Calculated properties

DyRhPt6 (space group Fm-3m) by r2SCAN meta-GGA => formation energy -0.53 eV per atom